{"compound": "Cr-doped tetragonal (P42/nmc) HfO₂ with Cr on 6.25% of cation sites and compensating vacancies on 1.56% of O sites", "system": "relaxed lattice parameters and positions (zero stress), one Hf₃₀Cr₂O₆₃ SQS, no configurational averaging", "method": "r²SCAN+rVV10", "remark": "the tetragonal cell is distorted, and is tetragonal only on average", "effective coordination number of Cr": 5.4, "d_mean(Cr), bond length [Å]": 1.966, "effective coordination number of Hf": 6.4, "d_mean(Hf), bond length [Å]": 2.120, "effective coordination number of O": 3.2, "d_mean(O), bond length [Å]": 2.110}
{"compound": "HfO₂:Cr (18.8 cat%) in the monoclinic P21/c phase with compensating V_O on 4.69% of sites", "system": "relaxed lattice parameters and positions (zero stress), one Hf₂₆Cr₆O₆₁ SQS, no configurational averaging", "method": "r²SCAN+rVV10", "effective coordination number of Cr": 5.0, "d_mean(Cr), bond length [Å]": 1.976, "effective coordination number of Hf": 6.5, "d_mean(Hf), bond length [Å]": 2.112, "effective coordination number of O": 3.3, "d_mean(O), bond length [Å]": 2.087}